Calculated properties

Calculations on Ca7GeTe8F48 (R3m) with r2SCAN0 yield a D_calc of 3.09 g cm⁻³ and an energy relative to the most stable decomposition products of 126 meV/atom.

Calculations on ZrNb3N4 (Pm-3m) with r2SCAN yield a volume per atom of 11.1 Å³/atom.

Calculations on Bi16O23 (P1) (non-spin-polarized) with r2SCAN yield a D_calc of 9.25 g cm⁻³ and an atomisation energy per atom of 3.84 eV per atom.

Calculations on lanthanum rhodium oxide (Pnma) with PBEsol yield a net magnetization of 0.00 Bohr magnetons per atom.

Calculations on lutetium disilicate (P2_1/c) with r2SCAN yield a compression modulus of 153 GPa.

Calculations on Ti7Ba31CsPN32 (P1) with r2SCANh yield a volume per atom of 21.1 Å³/atom.

Calculations on Sc3LaSe6 (P2_1/m) with r2SCAN yield a compression modulus of 67 GPa.

With LDA, we obtain for Pd29Se4 (P4mm) a D_calc of 10.99 g cm⁻³, an energy relative to the most stable decomposition products of 29 meV/atom and a total density of states (TDOS) at EF of 1.70 per eV per atom.

Calculations on the (211) surface of CuSe (F-43m) (slab: large) with r2SCAN yield a ΔE_ads(COOH) at the r²SCAN level of -0.58 eV.

Calculations on Bi2NiSr5 (Pbam) with r2SCAN+rVV10 yield a maximum magnetic moment on an individual atom of 0.20 μ_B, a magnetisation μ0M of 0.00 T, an abs(P(EF)) of 0.00 % and an energy of the lowest non-ferromagnetic order relative to the ferromagnetic state of -13 meV per magnetic atom.

Calculations on ReW (C2/m) with r2SCAN yield a net magnetization of 0.00 Bohr magnetons per atom.

With PBEsol, we obtain for GaRh6Mg4P6 (Im-3m) a formation energy from the elements of -0.74 eV per atom.